Computed values

r2SCAN on HSE06 geometries gives the complex formed by interstitial Be and substitutional Fe on the Ga site in hexagonal gallium nitride (charge +1, spin 2, about Cs symmetry, nucleus: Ga with 4 N at 1.92 to 1.96 Å, 3.23 Å from the atom with the most spin) (remark: the isotropic part lacks core polarization; in a test radical the isotropic part was over 25% off the all-electron value) an isotropic ⁶⁹Ga hyperfine coupling a of 15.5 MHz and an axial ⁶⁹Ga hyperfine coupling b (A∥ = a + 2b) of 1.23 MHz.